According to r2SCAN+rVV10, a top Cu atom (originally bonded to 3 Br) carrying 1 Cl (the surface has 1 Br fewer) on CuBr(110) (1.78 nm² cell) (remark: the whole slab distorted, so it may not be the real surface) has a Bader charge q of the copper atom of 0.54 e, an outward displacement of the Cu atom of -0.01 angstrom, a shortest copper–surface bond length of 2.35 angstrom and a Nb(Cu–surface), remaining of 2.

According to r²SCAN, copper replacing silicon (CuSi) in ZrSiO4 (I41/amd) has a Bader charge on Cu for defect charge state q = 0 of 1.49 e, a Bader charge on Cu for defect charge state q = -1 of 1.42 e, a Bader charge on Cu for defect charge state q = -2 of 1.21 e and a Bader charge on Cu for defect charge state q = -3 of 0.83 e.

According to r²SCAN, copper replacing aluminum (CuAl) in GaAl3P4 (P-43m) (ordered alloy) (remark: this charge state isn't settled) has a Bader charge on Cu for defect charge state q = 0 of 0.39 e.

At the r2SCAN+rVV10 level, copper replacing magnesium (CuMg) in Mg3CdTe4 (P-43m) (ordered alloy) shows a Bader charge on Cu for defect charge state q = +1 of 0.35 e, a Bader charge on Cu for defect charge state q = 0 of 0.35 e and a Bader charge on Cu for defect charge state q = -1 of 0.24 e.